We ran PBEsol on a neutral tin monovacancy in orthorhombic Pd5CuSn2 (Pbam) (32 atoms per supercell, pure elements as reference) and found that its formation energy is 2.58 eV.